The reaction Si2Cl6(g) → SiCl3* + SiCl3* (dissociative adsorption; the two halves go to opposite ends of two neighbouring dimers) at whichever two nearby dimer atoms give the lowest path (bare Ge and bare Ge) on clean (001) surface of germanium with 2×1 periodicity (periodic surface cell, 2.56 nm²) was studied in r2SCAN+rVV10, where its length of the new Si-Ge bond in the product (shorter of two) equals 2.36 Å and its length of the new Si-Ge bond in the product (longer of two) equals 2.37 Å.